Q: What does B2GP-PLYP-D3(BJ)//ωB97X-D3(BJ) give for the dissociative (e,2e) reaction of gas-phase CHF2CF2CH2F leading to neutral CHF2CF2CH2 and the F⁺ ion (parent molecule: 1,1,2,2,3-pentafluoropropane) (remark: this method's mean absolute error is over its lab check's limit)?
A: The 0 K thermochemical threshold energy is 21.95 eV.

Q: What does ωB97M-V//ωB97X-D3(BJ) give for the dissociative (e,2e) reaction of gas-phase SiCl3 leading to neutral SiCl2 and the Cl⁺ ion (remark: not checked against measurements)?
A: The 0 K thermochemical threshold energy is 15.69 eV.